Simulation summary

formula & symmetry & system & theory & remark & ratio to the clean film's ballistic conductance (along the same crystal direction) \\
\hline
TiSi2 & Fddd & self-supporting film (orientation (001), thickness 1.07 nm), axes chosen so that a < b < c, 5-atomic-layer slab, ordered chlorine overlayer on the upper surface, coverage 5.1 atoms nm⁻², 300 K, current in the [1-10] direction & RPBE on rescaled r2SCAN geometries & not checked against measurements; for the clean film: functionals differ widely on its moments & 0.951 \\
TaAs & I41md & free-standing 1.17 nm thick (001) film, 8 atomic layers, unlike faces with the top one Ta-terminated, with 8.4 F atoms/nm² adsorbed in an ordered layer on the top face, 300 K, current along the more conductive in-plane <100> axis & PBEsol on rescaled r2SCAN geometries & not checked against measurements; for the clean film: a lower magnetic state may have been missed & 0.903 \\